Simulation summary

formula & space group & system & functional & remark & D(E) averaged from about 0.4 eV below to about 0.4 eV above E$_{F}$ [states/eV per atom] \\
\hline
Sn2Si4C5Ge & Cm & B substituting for Si (site 3 of 4), 25% B & r²SCAN & doubtful & 0.056 \\
hafnium zirconium niobium nitride (HfZr$_{3}$Nb$_{2}$N$_{6}$) & P$\bar{6}$m2 & Sn dopant on a Zr site (site 1 of 2), 16.7% Sn doping & rev-vdW-DF2 & - & 0.323 \\